DFT results

r2SCAN gives Zr4Cu in I4/mmm an E_form of -0.1 eV per atom.

HSE06 predicts that tetragonal La4YLiS8 in I-4 (remark: doubtful: the cell and its end members may not have kept one structure) has an excess enthalpy over a mechanical mixture of I-4 La5LiS8 and I-4 Y5LiS8 of 4.339 meV atom⁻¹.

PBEsol gives tetragonal Rb2HgO2 in I4/mmm ((110) plane strained biaxially by -2%) (remark: without LO-TO splitting) a highest Γ-point phonon frequency of 630 cm^-1.

PET-OMat-S+D3(BJ) (machine-learned potential) gives ordered chalcopyrite zinc tin diphosphide ((001) plane strained biaxially by +1%) a volume of 23 Å³ per atom.